DFT results

| Crystal | Symmetry | Method | Remark | Result |
|---|---|---|---|---|
| CaMgK2I6 | No. 6 | DFT-LDA | - | hole effective mass mh* harmonically averaged over directions 1.110 mₑ |
| CsMg2Cd2As3 | No. 99 | DFT (PBEsol) | - | hole effective mass mh* harmonically averaged over directions 0.332 mₑ; arithmetic mean of the Voigt and Reuss shear moduli 18.10 GPa; polycrystalline Young's modulus (Hill) 45.11 GPa; second-order elastic constant C11 78.48 GPa; second-order elastic constant C12 15.41 GPa |
| BeCd2O3 | No. 44 | r2SCAN meta-GGA | doubtful | hole effective mass mh* harmonically averaged over directions 0.531 mₑ |
| KIrSe2 | No. 166 | DFT (PBEsol) | - | hole effective mass mh* harmonically averaged over directions 0.798 mₑ; arithmetic mean of the Voigt and Reuss shear moduli 34.33 GPa; polycrystalline Young's modulus (Hill) 86.92 GPa; second-order elastic constant C11 151.3 GPa; second-order elastic constant C12 45.22 GPa |
| Na2AcYS4 | No. 10 | MS-PBEl | - | hole effective mass mh* harmonically averaged over directions 0.806 mₑ |
| Ba4Zr3PbO12 | No. 229 | AM05 | doubtful | hole effective mass mh* harmonically averaged over directions 1.227 mₑ |
| LaNbSe4 | I41/a | DFT (PBEsol) | - | hole effective mass mh* harmonically averaged over directions 0.802 mₑ |
| GaNbO4 | Cmcm | rMGGAC | - | hole effective mass mh* harmonically averaged over directions 1.336 mₑ |
| KNa2AuS2 | Pnnm | DFT (PBEsol) | doubtful | hole effective mass mh* harmonically averaged over directions 2.105 mₑ |
| NaCuHgSnS4 | No. 82 | r2SCAN meta-GGA | - | hole effective mass mh* harmonically averaged over directions 0.428 mₑ |
| LiInSnTe3Se | P1 | r2SCAN meta-GGA | - | hole effective mass mh* harmonically averaged over directions 0.359 mₑ |
| PdSnSeS2 | No. 12 | rVV10 | - | hole effective mass mh* harmonically averaged over directions 1.306 mₑ; arithmetic mean of the Voigt and Reuss shear moduli 11.02 GPa; polycrystalline Young's modulus (Hill) 29.51 GPa; highest Γ-point phonon frequency of the simulation cell 341.1 cm^-1; energy of mixing ΔE_mix (reference states: PdSnSe3 and PdSnS3, both in space group C2/m) -3.541 meV atom⁻¹; Voigt-Reuss-Hill Poisson ratio ν_VRH 0.339 |